Calculated properties

rhombohedral Sn3NO4F3 (space group R3) / vdW-DF2 / formation energy per atom: -1.5 eV atom⁻¹
tetragonal GaCd2CuS4 (space group I-4), in the unit cell of CuHg2GaS4 / PBEsol / lowest ω_opt(Γ) (< 0 if imaginary): 61.78 1/cm
rhombohedral PbCu5 (space group R32) / r2SCAN / formation energy per atom: 0.2 eV atom⁻¹
cubic ScBa2SbO6 (space group Fm-3m) / r2SCAN / static dielectric constant κ: 20; vs expt.: ScBa2SbO6 (tetragonal): static permittivity = 24.3 (at 1 MHz)